Calculated properties

Formula & Symmetry & Case & Functional & Volume that one added Ta atom takes up [Å³] & Change of the cell's net moment with one Ta atom added [μB] \\
\hline
D03 WTa3 & Fm-3m & Ta_i defect & r2SCAN & 29.8 & 0.00 \\